Simulation summary

Compound  Case  Theory  Remark  Result
the gas-phase reaction AsH2(NEt2) → AsH2 + NEt2  -  CCSD(T)//PBE0-D3(BJ)  not checked against measurements  bond-breaking enthalpy at 298 K 221.5 kJ/mol
gas-phase reaction InMe3(NHMe2) → InMe3 + HNMe2  -  PBE0-D3(BJ)  this method missed its lab check  bond-breaking enthalpy at 298 K 74.1 kJ/mol; entropy change of the reaction at 298 K and 1 bar 162 J/(mol K)
gas-phase reaction GaH2(SMe) → GaH2 + SMe  -  ωB97M(2)//PBE0-D3(BJ)  not checked against measurements  bond-breaking enthalpy at 298 K 349.8 kJ/mol
the gas-phase reaction MoCl5(NMe3) → MoCl5 + NMe3  -  ωB97M(2)//PBE0-D3(BJ)  this method missed its lab check  bond-breaking enthalpy at 298 K 96.1 kJ/mol
the gas-phase reaction PbCl3 → PbCl2 + Cl  -  CCSD(T)//PBE0-D3(BJ)  -  bond-breaking enthalpy at 298 K 90.3 kJ/mol
the gas-phase reaction IrCp(CO)(PF3) → IrCp(PF3) + CO  -  PBE0-D3(BJ)  not checked against measurements  bond-breaking enthalpy at 298 K 307.7 kJ/mol; entropy change of the reaction at 298 K and 1 bar 167 J/(mol K)
gas-phase reaction Ni(CO)3(thf) → Ni(CO)3 + THF  thf: tetrahydrofuran  ωB97M(2)//PBE0-D3(BJ)  this method missed its lab check  bond-breaking enthalpy at 298 K 75.3 kJ/mol
gas-phase reaction ZnMe(dmp) → ZnMe + dmp  dmp: 3-dimethylaminopropyl  ωB97M-V//PBE0-D3(BJ)  not checked against measurements  bond-breaking enthalpy at 298 K 325.6 kJ/mol; reaction Gibbs energy, ΔrG, at T = 298 K and p = 1 bar 270 kJ/mol; reaction Gibbs energy, ΔrG, at T = 500 K and p = 1 bar 231 kJ/mol; reaction Gibbs energy, ΔrG, at T = 700 K and p = 1 bar 192 kJ/mol
gas-phase reaction SeCl(OEt) → SeCl + OEt  -  r2SCAN-D4//PBE0-D3(BJ)  not checked against measurements  bond-breaking enthalpy at 298 K 215.2 kJ/mol
the gas-phase reaction IrCp(CO)(NCMe) → IrCp(NCMe) + CO  NCMe: acetonitrile  ωB97M(2)//PBE0-D3(BJ)  not checked against measurements  bond-breaking enthalpy at 298 K 281.2 kJ/mol
gas-phase reaction ZrCp2I2 → ZrCp2I + I  -  PBE0-D3(BJ)  not checked against measurements  bond-breaking enthalpy at 298 K 281.8 kJ/mol; entropy change of the reaction at 298 K and 1 bar 142 J/(mol K)
gas-phase reaction GeMe(OMe)3 → GeMe(OMe)2 + OMe  -  CCSD(T)//PBE0-D3(BJ)  not checked against measurements  bond-breaking enthalpy at 298 K 399.9 kJ/mol
gas-phase reaction Mg(vinyl)Cl → MgCl + vinyl  -  ωB97M(2)//PBE0-D3(BJ)  not checked against measurements  bond-breaking enthalpy at 298 K 291.3 kJ/mol
the gas-phase reaction AgCl(CNMe) → AgCl + CNMe  CNMe: methyl isocyanide  CCSD(T)//PBE0-D3(BJ)  not checked against measurements  bond-breaking enthalpy at 298 K 163.0 kJ/mol
gas-phase reaction CuCl(vtms) → CuCl + SiMe3(vinyl)  vtms: vinyltrimethylsilane  PBE0-D3(BJ)  this method missed its lab check  bond-breaking enthalpy at 298 K 179.8 kJ/mol; entropy change of the reaction at 298 K and 1 bar 154 J/(mol K)
gas-phase reaction LaCp3(PMe3) → LaCp3 + PMe3  -  ωB97M-V//PBE0-D3(BJ)  not checked against measurements  bond-breaking enthalpy at 298 K 88.1 kJ/mol; reaction Gibbs energy, ΔrG, at T = 298 K and p = 1 bar 38 kJ/mol; reaction Gibbs energy, ΔrG, at T = 500 K and p = 1 bar 1 kJ/mol; reaction Gibbs energy, ΔrG, at T = 700 K and p = 1 bar -35 kJ/mol